Computed values

crystal; system; method; remark; result
Ca-doped wurtzite ZnO with Ca on 4.17% of cation sites; stress-free, one quasi-random Zn46Ca2O48 cell, single domain; r2SCAN+rVV10; -; "e33^clamped-ion -0.67 C/m2; ionic contribution to the piezoelectric coefficient e33 2.06 C/m2; frozen-ion elastic constant C33 301 GPa"
zircon-type hafnium silicate; fluorine substitutional on oxygen (F_O), charge 0, spin 1/2, about Cs symmetry, nucleus: Si with 3 O at 1.61 to 1.62 Å and 1 Si at 2.66 Å, with the most spin; HSE06; this charge is never the stable one; "Voronoi spin population of the atom 0.448 electrons; integrated s spin density inside the atomic PAW sphere 0.087 electrons; net p-electron spin within the atom's projector augmented-wave sphere 0.135 electrons; d-orbital spin population in the atom's PAW sphere 0.033 electrons"
Be–Si pair (neutral atoms, isolated); lowest electronic state found, classical scattering by the repulsive part of the potential, by centre-of-mass energy; scalar-relativistic MP2; not checked against measurements; "momentum transfer cross-section σmt at a collision energy of 100 eV 1.58 Å²; momentum transfer cross-section σmt at a collision energy of 300 eV 0.757 Å²; momentum transfer cross-section σmt at a collision energy of 1000 eV 0.285 Å²; momentum transfer cross-section σmt at a collision energy of 3000 eV 0.0900 Å²"
an O vacancy near the interface of amorphous Al2O3 on bixbyite In2O3(001); 2.4 Å into the bixbyite In2O3 from interface 1, total charge +1, reaction: H in the O vacancy → the vacancy + H on a nearby anion; r2SCAN; "one path at one site in one model; the products have a lower arrangement; not checked against measurements"; "backward barrier 0.70 eV; reaction energy ΔEr (EFS − EIS) 0.98 eV"
gaseous MoCl2(NH2)⁺; triplet, cation of: amidodichloromolybdenum; B2GP-PLYP-D3(BJ)//ωB97X-D3(BJ); the singlet is spin-contaminated, so the true gap is probably about twice this; ΔE_elec(singlet − triplet) 0.25 eV
an adlayer of atomic Mo on Si-terminated tetragonal MoSi2(112); 1.24 nm² cell; rev-vdW-DF2; "the surface itself rearranges; at best metastable in rev-vdW-DF2; lies above a mixture of thinner and denser layers in rev-vdW-DF2; may be far too high, as forms that rebuild the surface were set aside"; "surface work function at 12.9 adsorbates/nm² 4.32 eV; mean Bader partial charge summed over each adsorbate, at 12.9 adsorbates per square nanometer 0.07 e"
non-crystalline Al₂O₃ with 7.2 surface OH groups per square nanometer; MoOCl4 adsorbed, 1.11 nm² cell; transition-state theory on optB88-vdW//r2SCAN+rVV10; "not checked against measurements; includes a surface proton's move; one patch of a glass that a learned potential made; the slab has a lower form"; "activation energy for molecular desorption from the Arrhenius equation at 250 °C 1.40 eV; common logarithm of k_des in s⁻¹ for the molecularly adsorbed species leaving intact at 150 °C 1.1; common logarithm of k_des in s⁻¹ for the molecularly adsorbed species leaving intact at 250 °C 4.3; common logarithm of k_des in s⁻¹ for the molecularly adsorbed species leaving intact at 350 °C 6.4; common logarithm of k_des in s⁻¹ for the molecularly adsorbed species leaving intact at 450 °C 8.0"
β-Si₃N₄(0001) with 6.0 NH₂/nm² and 6.0 NH/nm²; "band of the N-H stretch of hydrogen-bonded NH2 bonded to two Si (the lower in wavenumber of 2 such; one mode per cell) at the reacting site before the step N-MoCl4* + NH3 → N-MoCl3(NH2)* + HCl (earlier: MoCl5 binds at N-H and loses Cl as HCl; one surface proton had also moved), 1.5 nm² cell"; PBEsol; not checked against measurements; infrared band strength per cell for out-of-plane polarisation 15 km/mol